Ag2In2Te3S [C2]; r²SCAN; density: 5.68 g/cm³; energy above competing phases: 16 meV/atom; cohesive energy: 2.95 eV/atom
Sr7ZnZr8(BO3)16 [P1], NM calculation; r²SCAN0; calculated band gap: 7.3 eV
MgZr2O5 [Cmcm]; r²SCAN; energy of formation: -3.5 eV per atom
α-SnWO4; HSE06; calculated least direct gap: 2.41 eV; calculated band gap with spin-orbit coupling: 2.31 eV; density: 7.31 g/cm³; energy above competing phases: 11 meV/atom [measured: band gap 1.7 eV (α, approximate); SnWO4 (β, cubic, P213): band gap 2.6 eV]